Computed values

With r²SCAN, we obtain for ZnPdSc [Cmcm] an avg. imaginary dielectric constant from band-to-band transitions (800–2500 nm) of 29.8, an average C_abs/V of a small sphere in water (λ = 700–1350 nm) of 5.5 μm² per μm³ and an average C_abs/V of a small sphere in water (λ = 400–700 nm) of 23.8 μm² per μm³.
With Boltzmann equation in r²SCAN+rVV10, we obtain for MgGeO₃ ilmenite an off-diagonal fraction κ_OD/κ_L at room temperature (BTE, r2SCAN) of 1.97 %, a lattice thermal conductivity anisotropy ratio κ_max/κ_min at room temperature (BTE, r2SCAN) of 1.24, a 300 K lattice thermal conductivity (LTC) in the lowest-κ direction from r2SCAN Boltzmann transport calculations of 15.64 W/(m K), a r2SCAN Boltzmann-equation mean phonon linewidth relative to frequency at room temperature of 1.10 %, an isotropic average of the lattice thermal conductivity tensor at room temperature (Boltzmann transport, r2SCAN meta-GGA) of 18.14 W/(m K) and an average κ_lat (r2SCAN+vdW, 300 K, grain size 20 nm) of 5.84 W/(m K).
Calculations on Bi₂PbO₆ [P4₂/mnm] with HSE06 yield an enthalpy of formation of -0.77 eV/atom.
With perturbation theory (r²SCAN), we obtain for chalcopyrite ZnGeAs₂ [I4̄2d] (temperature: 600, bands: hse06, carriers: electrons, doping: 19) an electronic relative permittivity ε_el provided to AMSET of 13.5.
With r²SCAN0, we obtain for 2H-CuAlO2 [P63/mmc] a total magnetic moment per atom of 0.00 Bohr magnetons per atom.
With r²SCAN, we obtain for In₂Sc₄O₉ [P3̄c1] an elastic shear modulus of 81 GPa and an elastic modulus (E) of 213 GPa.
With r²SCAN+U, we obtain for CoAl3O6 [R3] a calculated density of 4.60 g/cc and a ΔE vs. competing phases of 23 meV atom⁻¹.
With r²SCAN, we obtain for Pt₃Sc₂Ca [P4/mmm] a mean atomic volume of 18.8 Å³ per atom.
With r²SCAN, we obtain for the (1-10) surface of CdSnGeSbP [P1] a surface energy γ of 0.47 J m⁻².
With r²SCAN, we obtain for Y₄SrSe₅ [R3̄m] a majority-minus-minority spin polarisation of the current of 0.00 %, a smallest principal plasma frequency of 2.16 eV, an intraband plasma frequency maximised over crystal directions of 4.43 eV, a ρλ product of 22.3 10⁻¹⁶ Ω m², a product of bulk resistivity and mean free path along the most favourable axis of 17.0 10⁻¹⁶ Ω m² and a highest ρλ among the transport axes of 59.1 10⁻¹⁶ Ω m².
With r²SCAN+rVV10, we obtain for Bi3ScS6 [P21/m] a theoretical E_g of 1.32 eV.
Calculations on β-Sr₂SiO₄ (temperature: 300) with Boltzmann equation in the hybrid HSE06 yield a HSE06-BTE ⟨κ_l⟩ at room temperature of 1.67 W/(m K), a HSE06 Boltzmann-transport lattice thermal conductivity κ_l along the poorest-conducting direction at room temperature of 1.41 W/(m K), a lattice thermal conductivity anisotropy ratio κ_max/κ_min at room temperature (BTE, HSE06) of 1.46, a mean ratio of phonon linewidth to phonon frequency at room temperature from the Boltzmann equation with HSE06 force constants of 3.53 % and a relative coherence contribution to the lattice thermal conductivity at room temperature (BTE, HSE06) of 25.93 %.